Calculated properties

Formula  Space group  Functional  Result
Cd2KCsF6  P4/mmm  r2SCAN + SOC  valence-band spin-splitting energy 0.00 meV; linear-in-k valence-band spin-splitting parameter 0.00 eV Å; energy separation of the spin-split conduction bands 0.00 meV; SOC-induced spin-splitting parameter α (conduction band) 0.00 eV Å
Co3TeO8  R-3m  DFT-HSE06  calculated minimum direct band gap 2.12 eV
CoFeP  P-62m  DFT-r2SCAN  spontaneous magnetization 0.80 T; DOS spin polarization at EF -54 %
UKRb2Cl8  P2/m  r2SCAN+U  E above hull 84 meV/atom; mass per unit volume 2.65 g/cm^3